{"formula": "clean W(110)", "case": "surface W atom (bonded to 10 W, and to 2 C and Ru of the adsorbate; level with the adsorbate-free surface's top heavy atom) beside intact adsorbed (2,4-dimethylpentadienyl)(ethylcyclopentadienyl)ruthenium, coverage = 0.88/nm2", "xc": "r2SCAN on r2SCAN+rVV10 geometries", "remark": "partly dissociated, with a bond stretched by over 18%", "Bader effective charge of tungsten in the ground state [e]": 0.39, "Bader charge of W with the core hole (hole charge included) [e]": -0.21}